First-principles data

compound	symmetry	case	theory	remark	result
m-hafnium oxide	-	Er replacing Hf, defects of charge -1, no scattering by free electrons or holes, mean over crystal directions	PBEsol (partly with r²SCAN force constants) + T-matrix and Boltzmann transport	the same calculation in r2SCAN missed its lab check on dopants that give free carriers; the defect's scattering is probably a little low; the host's anharmonic force constants fit less well than usual	defect density required to reduce the lattice thermal conductivity by 10% at 300 K 3.7e+20 cm⁻³
zinc-blende ZnSe	F-43m	Al on Zn's site, charge +1, no free-carrier scattering	HSE06 (partly with r²SCAN force constants) + T-matrix and Boltzmann transport	the same calculation in r2SCAN missed its lab check on dopants that give free carriers; the defect's scattering is probably a little low	defect density required to reduce the lattice thermal conductivity by 10% at 300 K 6.7e+19 cm⁻³
β-silicon nitride	-	S replacing N, isotropic average, defects of charge -1 at the N(2c) site on the C_3 axis, excluding scattering by free carriers	PBEsol (partly with r²SCAN force constants) + T-matrix and Boltzmann transport	the same calculation in r2SCAN missed its lab check on dopants that give free carriers; the defect's scattering is probably a little low; this method makes the pure crystal's conductivity far too high; a defect's relative effect may be much too large	defect density required to reduce the lattice thermal conductivity by 10% at 300 K 7e+18 cm⁻³; defect density required to reduce the lattice thermal conductivity by 50% at 300 K 1.1e+20 cm⁻³
3C-silicon carbide	-	Ga replacing C, net charge: +1, unpaired electrons: 2, free-carrier scattering omitted	HSE06 (partly with r²SCAN force constants) + T-matrix and Boltzmann transport	the same calculation in r2SCAN missed its lab check on dopants that give free carriers; the defect's scattering is probably a little low; leaves out scattering by the defect's spin or reorientation; may not be converged in the phonon mesh; rough, as its electronic state depends on the k-points	defect density required to reduce the lattice thermal conductivity by 10% at 300 K 1.1e+18 cm⁻³; defect density required to reduce the lattice thermal conductivity by 50% at 300 K 2.9e+19 cm⁻³
zinc-blende aluminum antimonide	-	Ta replacing Al, neutral defect with 2 unpaired electrons	r²SCAN + T-matrix and Boltzmann transport	this method missed its lab check; leaves out scattering by the defect's spin or reorientation	defect density required to reduce the lattice thermal conductivity by 10% at 300 K 3.3e+18 cm⁻³; defect density required to reduce the lattice thermal conductivity by 50% at 300 K 4.8e+19 cm⁻³
wurtzite indium nitride	-	As replacing N, charge state 0, orientational average	r²SCAN + T-matrix and Boltzmann transport	this method missed its lab check	defect density required to reduce the lattice thermal conductivity by 10% at 300 K 5.2e+18 cm⁻³; defect density required to reduce the lattice thermal conductivity by 50% at 300 K 9.1e+19 cm⁻³
diamond-cubic germanium	No. 227	interstitial P, charge state -1, free-carrier scattering neglected	r²SCAN + T-matrix and Boltzmann transport	this method missed its lab check on dopants that give free carriers; rough, as its electronic state depends on the k-points; rough, as an atom is too loosely held to be harmonic; sensitive to a small gap between the defect's levels	defect density required to reduce the lattice thermal conductivity by 10% at 300 K 7.9e+18 cm⁻³; defect density required to reduce the lattice thermal conductivity by 50% at 300 K 1.6e+20 cm⁻³
C	Fd-3m	interstitial F, charge -1, no free-carrier scattering	r²SCAN + T-matrix and Boltzmann transport	this method missed its lab check on dopants that give free carriers; may not be converged in the phonon mesh; rough, as an atom is too loosely held to be harmonic	defect density required to reduce the lattice thermal conductivity by 10% at 300 K 2.8e+18 cm⁻³; defect density required to reduce the lattice thermal conductivity by 50% at 300 K 4.7e+19 cm⁻³
zinc-blende gallium arsenide	No. 216	Sn replacing As, net charge: +1, unpaired electrons: 2, free-carrier scattering omitted	PBEsol (partly with r²SCAN force constants) + T-matrix and Boltzmann transport	the same calculation in r2SCAN missed its lab check on dopants that give free carriers; the defect's scattering is probably a little low; leaves out scattering by the defect's spin or reorientation; rough, as its electronic state depends on the k-points	defect density required to reduce the lattice thermal conductivity by 10% at 300 K 9.1e+18 cm⁻³; defect density required to reduce the lattice thermal conductivity by 50% at 300 K 1.8e+20 cm⁻³
ZnInGaO4	R3m	As on O's site, ordered model, (1 Ga + 3 Zn)-coordinated O site, neutral, 1 unpaired electron, averaged over directions	HSE06 (partly with r²SCAN force constants) + T-matrix and Boltzmann transport	the same calculation in r2SCAN missed its lab check; leaves out scattering by the defect's spin or reorientation; the real, disordered material conducts heat much less well	defect density required to reduce the lattice thermal conductivity by 10% at 300 K 6.9e+18 cm⁻³; defect density required to reduce the lattice thermal conductivity by 50% at 300 K 1.5e+20 cm⁻³